Simulation summary

r²SCAN+rVV10 gives amorphous Si₀.₆₅Sr₀.₃₅Ox (remark: a learned potential made the glass) a mean Born charge of O of -1.73 e, a mean Born charge of Si of 3.08 e and a mean Born charge of Sr of 2.42 e. r²SCAN+rVV10 gives amorphous Zn₀.₆₉Ga₀.₁₉Sn₀.₁₂Ox (remark: a learned potential made the glass) a mean Born charge of Ga of 2.89 e, a mean Born charge of O of -2.04 e, a mean Born charge of Sn of 3.97 e and a mean Born charge of Zn of 2.12 e.